## Cl_O in amorphous Ga-Zn oxide (Ga:Zn = 5:1), on a threefold O site with Ga neighbors at 1.85, 1.85 and 1.89 Å in the pristine host, Fermi energy at the conduction band edge, with respect to ½Cl2 and ½O2
HSE06 results
remark: a learned potential made the glass; not checked against measurements; one site in one model; the ion has left its site, so it's more like an interstitial near a neutral vacancy
E_f (q = -1): 3.17 eV

## Si-terminated IrSi(011) (axes b < a < c) with 16.5 Si per nm² preadsorbed plus adsorbed atomic Ir, supercell area of 1.57 nm²
r²SCAN+rVV10//rev-vdW-DF2 results
remark: the same calculation in rev-vdW-DF2 missed its lab check on clean surfaces; the surface itself rearranges
formation energy referenced to solid Ir: -1.10 eV
adsorption energy relative to that on the clean surface (positive = destabilized): -2.43 eV

## interstitial H near the Al2O3/As-terminated GaAs(001) interface, 3.5 Å into the amorphous Al2O3 from interface 2, the lower As-terminated (001) face of GaAs against Al2O3, bonded to 1 O at charge +1, bonded to 1 Al at charge -1, Fermi level at the VBM of GaAs, against H2 molecules
HISS results
remark: one site in one model; not checked against measurements
E_f (q = +1): 0.67 eV
E_f (q = -1): 0.47 eV

## adsorbed NH2NH on Ru(0001) with preadsorbed Cl at 5.9 atoms/nm², supercell area of 1.02 nm²
optB88-vdW//rev-vdW-DF2 results
remark: the same calculation in rev-vdW-DF2 missed its lab check on clean surfaces
E_f (vs. NH3(g), H2(g)): 0.40 eV
adsorption energy relative to that on the clean surface (positive = destabilized): 0.32 eV

## HCO adsorbate on Mo(110) precovered with acetylacetonate (acac) at an areal density of 2.3 nm⁻², 1.75 nm² cell, acac: acetylacetonate
optB88-vdW//rev-vdW-DF2 results
remark: the same calculation in rev-vdW-DF2 missed its lab check on clean surfaces; the layer rearranges into a higher form than its reference, and a lower one may exist; the layer has a lower arrangement that the search missed
ΔEf (vs. CH4(g), H2O(g), H2(g)): 0.48 eV

## O vacancy near the interface of amorphous SiO2 on monolayer MoS2, in a-SiO2, 3.5 Å from interface 2, site bonded to 2 Si, EF at the monolayer MoS2 VBM, referenced to molecular O2
r²SCAN+rVV10 results
remark: one site in one model; includes a wider rearrangement of the stack; not converged with the cell's size; not checked against measurements
E_f (q = +2): 5.92 eV
E_f (q = +1): 6.31 eV

## AlHCl adsorbed on Al-terminated D023-ZrAl3(110)
optB88-vdW//rev-vdW-DF2 results
remark: the same calculation in rev-vdW-DF2 missed its lab check
formation energy relative to Al(s) and HCl(g): -1.99 eV

## interstitial O near the interface of Hf0.5Zr0.5O2/SiO2 on Si(001), 0.3 Å into the amorphous Hf0.5Zr0.5O2 from interface 2, the first interface of SiO2 with Hf0.5Zr0.5O2, bonded to 1 Hf + 1 O + 1 Zr at charge 0, bonded to 1 Si + 1 Zr at charge -2, Fermi level at the VBM of Si, against O2 molecules
HISS results
remark: one site in one model; not checked against measurements
E_f (q = 0): 1.28 eV

## CCCH2CH2CH(C)O* on Ir(100)
optB88-vdW//rev-vdW-DF2 results
remark: the same calculation in rev-vdW-DF2 missed its lab check
ΔEf (vs. CH4(g), H2O(g), H2(g)): 5.54 eV

## CF3CO adsorbed on Rh(100)
RPBE//rev-vdW-DF2 results
remark: the same calculation in rev-vdW-DF2 missed its lab check
ΔE_form (ref. H2O(g), CH4(g), HF(g), H2(g)): 4.66 eV

## H_i near the SiO2/Al0.25Ga0.75N interfaces (polar faces of Al0.25Ga0.75N), 2.4 Å into amorphous SiO2 from interface 2 (N face, (000-1), of Al0.25Ga0.75N against SiO2), bonded to 1 O at charge +1 and to 1 Ga at charge -1, EF at the Al0.25Ga0.75N VBM, vs. H2 molecules
HISS results
remark: one site in one model; not checked against measurements
E_f (q = +1): -3.20 eV

## O vacancy near the interface of HfO2/SiO2 on the (110) surface of Si, 0.2 Å into the amorphous SiO2 from interface 1, the upper (110) face of Si against SiO2, at a site bonded to 2 Si, Fermi level at the VBM of Si, against O2 molecules
HSE06 results
remark: one site in one model; not checked against measurements
E_f (q = +1): 6.73 eV
E_f (q = 0): 4.28 eV
E_f (q = -1): 7.35 eV

## W on In's site near the interface of amorphous HfO2 on amorphous In3GaZn2O8, 0.7 Å into the amorphous In3GaZn2O8 from interface 2, at a site bonded to 6 O, Fermi level at the VBM of amorphous In3GaZn2O8, against bcc W and tetragonal In
HSE06 results
remark: one site in one model; includes a wider rearrangement of the stack; not converged with the cell's size; a hybrid's energy for a metal is a doubtful reference; not checked against measurements
E_f (q = +3): -8.87 eV

## zinc substituting for hafnium near the interface of amorphous HfO2 on amorphous InGa3Zn2O8, depth 2.5 Å in a-HfO2 from interface 2, CN(O) = 6, EF at the a-InGa3Zn2O8 VBM, chemical potentials from hcp Zn and hcp Hf
r2SCAN results
remark: one site in one model; not converged with the cell's size; not checked against measurements
E_f (q = -1): 9.52 eV

## V_O in a-In-Si-Zn-O (In:Si:Zn = 3:1:2), mean over sites, EF = Ec, versus ½O2
r2SCAN results
remark: a learned potential made the glass; not checked against measurements; some of its traps are shallow in r2SCAN, and may ionise in a larger cell
E_f (q = 0): 3.67 eV

## As on Si's site near the interface of pseudomorphic Si0.75Ge0.25 on Si(001), 2.0 Å into the Si from interface 1, at a site bonded to 4 Si, Fermi level at the VBM of Si0.75Ge0.25, against grey As and Si
HSE06 results
remark: one site in one model; not checked against measurements
E_f (q = +1): -0.23 eV

## Al(N(CH3)2)3Cl adsorbed on Al/Cu-terminated θ-CuAl2(101)
r²SCAN+rVV10//rev-vdW-DF2 results
remark: the same calculation in rev-vdW-DF2 missed its lab check; the surface itself rearranges
formation energy referenced to solid Al and gas-phase CH4, NH3, HCl and H2: 1.41 eV

## CH3NCH* on Pt(111)
rev-vdW-DF2 results
remark: this method missed its lab check
ΔEf (vs. CH4(g), NH3(g), H2(g)): 1.65 eV

## O vacancy close to the o-HfO2(100)/a-Al2O3 heterointerface, 5.1 Å into the amorphous Al2O3 from interface 2, at a site bonded to 3 Al, Fermi level at the VBM of orthorhombic HfO2, against O2 molecules
HSE06 results
remark: one site in one model; not checked against measurements
E_f (q = +1): 3.17 eV
E_f (q = 0): 6.41 eV

## F on O's site in amorphous In-Zn oxide (In:Zn = 2:1), at an O site originally bonded to Zn at 1.89 Å, Zn at 1.98 Å, In at 2.15 Å, In at 2.18 Å, Fermi level at the conduction band minimum, against ½F2 and ½O2
HSE06 results
remark: a learned potential made the glass; not checked against measurements; one site in one model; includes a lasting rearrangement of the glass
E_f (q = +1): -1.51 eV

## Co(CH3N(CH2)CH2CH2N(CH3)CH3) adsorbed on Al/Co-terminated CoAl(110) precovered with 2.2 I per nm², 0.91 nm² cell
rev-vdW-DF2 results
remark: this method missed its lab check on clean surfaces
E_f (vs. Co(s), CH4(g), NH3(g), H2(g)): 5.18 eV
adsorption energy relative to that on the clean surface (positive = destabilized): -0.04 eV

## interstitial C near SiO2 on the (0001)/(000-1) faces of 4H-SiC, model 3, 0.6 Å into the amorphous SiO2 from interface 2, the C face, (000-1), of 4H-SiC against SiO2, bonded to 1 C + 1 O at charge +2, bonded to 1 C + 1 H + 2 Si at charge -2, Fermi level at the VBM of 4H-SiC, against graphite
HISS results
remark: one site in one model; includes a wider rearrangement of the stack; the defect moves or rebonds away from this site; not converged with the cell's size; not checked against measurements
E_f (q = +1): 1.80 eV

## H interstitial near the Al2O3/4H-SiC(0001) interface, 5.1 Å into the 4H-SiC from interface 2, the C face, (000-1), of 4H-SiC against Al2O3, bonded to 1 C + 1 Si at charge +1, bonded to 3 Si at charge -1, Fermi level at the VBM of 4H-SiC, against H2 molecules
r2SCAN results
remark: one site in one model; not checked against measurements
E_f (q = +1): 1.02 eV
E_f (q = 0): 2.78 eV
E_f (q = -1): 3.72 eV

## Ta(CH3O)5(NH2) on N-terminated ε-TaN(10-11)
optB88-vdW//rev-vdW-DF2 results
remark: the same calculation in rev-vdW-DF2 missed its lab check; some starts fell apart, so it may be short-lived
formation energy referenced to solid Ta and gas-phase CH4, H2O, NH3 and H2: -3.27 eV

## an O vacancy holding one H in amorphous Sn-Zn oxide (Sn:Zn = 1:1), mean over sites, Fermi level at the conduction band minimum, against ½O2 and ½H2
HSE06 results
remark: a learned potential made the glass; not checked against measurements; some of its traps are shallow in r2SCAN, and may ionise in a larger cell
E_f (q = -1): 4.05 eV

## Ge vacancy near the SiO2/Si0.75Ge0.25(110) interface (Si0.75Ge0.25 strained to Si), 4.6 Å into the Si0.75Ge0.25 from interface 2, at a site bonded to 4 Si, Fermi level at the VBM of Si0.75Ge0.25, against Ge
r2SCAN results
remark: one site in one model; the defect moves or rebonds away from this site; not checked against measurements
E_f (q = +1): 3.32 eV

## interface-adjacent O interstitial in the Al2O3/Al0.25Ga0.75N(0001) heterostructure, 0.9 Å into the amorphous Al2O3 from interface 1, the Ga face, (0001), of Al0.25Ga0.75N against Al2O3, bonded to 3 Al at charge +1, bonded to 3 Al at charge -2, Fermi level at the VBM of Al0.25Ga0.75N, against O2 molecules
HSE06 results
remark: one site in one model; the defect moves or rebonds away from this site; not checked against measurements
E_f (q = 0): 0.74 eV

## near-interfacial indium vacancy in the Al2O3/In0.5Ga0.5As(110) system, 2.6 Å into the In0.5Ga0.5As from interface 2, the lower (110) face of In0.5Ga0.5As against Al2O3, at a site bonded to 4 As, Fermi level at the VBM of In0.5Ga0.5As, against tetragonal In
HSE06 results
remark: one site in one model; the defect moves or rebonds away from this site; a hybrid's energy for a metal is a doubtful reference; not checked against measurements
E_f (q = +2): 1.93 eV
E_f (q = +1): 1.55 eV

## Cu(acac) adsorbed on Al/Cu-terminated η2-CuAl(001) (axes b < c < a), acac: acetylacetonate
r²SCAN+rVV10//rev-vdW-DF2 results
remark: the same calculation in rev-vdW-DF2 missed its lab check
E_f (vs. Cu(s), CH4(g), H2O(g), H2(g)): 4.07 eV

## near-interfacial nitrogen vacancy in the Al2SiO5/GaN(0001) system, 0.8 Å into the GaN from interface 2, the N face, (000-1), of GaN against Al2SiO5, at a site bonded to 3 Ga + 1 Si, Fermi level at the VBM of GaN, against N2 molecules
r2SCAN results
remark: one site in one model; includes a wider rearrangement of the stack; not checked against measurements
E_f (q = +3): 0.28 eV
E_f (q = +2): 0.47 eV
E_f (q = +1): 0.63 eV
E_f (q = 0): 3.43 eV

## Hf(CH3O)(MeCp)2(CH3)(NH) adsorbed on Hf/N-terminated HfN(100)
optB88-vdW//rev-vdW-DF2 results
remark: the same calculation in rev-vdW-DF2 missed its lab check; some starts fell apart, so it may be short-lived
formation energy referenced to solid Hf and gas-phase CH4, H2O, NH3 and H2: 7.86 eV

## SiH3 on Co/Si-terminated CoSi(100) at an EtCp precoverage of 1.9 per nm², supercell area of 1.56 nm²
optB88-vdW//rev-vdW-DF2 results
remark: the same calculation in rev-vdW-DF2 missed its lab check on clean surfaces
E_f (vs. SiH4(g), H2(g)): -1.17 eV